Calculated properties

Task: estimate the r2SCAN+rVV10 result for Ni4Pt5 (space group C2/m, no. 12).
Answer: average volume per atom 13 Å^3/atom

Task: estimate the MACE-MPA-0 (machine-learned potential) result for Ge6S2SeSn4Te7 (space group Pm, no. 6).
Answer: average volume per atom 28 Å^3/atom

Task: estimate the GGA-PBEsol result for Fr4Li3NaTe4 (space group I-42m, no. 121).
Answer: average volume per atom 36 Å^3/atom

Task: estimate the GGA-PBEsol result for B8IrPt3 (space group Fmm2, no. 42).
Answer: average volume per atom 10 Å^3/atom